With HSE06@PBE, we obtain for In2GaAl5N8 in P3m1, no. 156 (+1.6% (0001) biaxial strain, out-of-plane dimension fixed) a theoretical energy band gap of 2.0 eV.

Calculations on InGa3Se4 in P3m1 with SevenNet-0+D3(BJ) (machine-learned potential) yield an E_f of -0.5 eV per atom.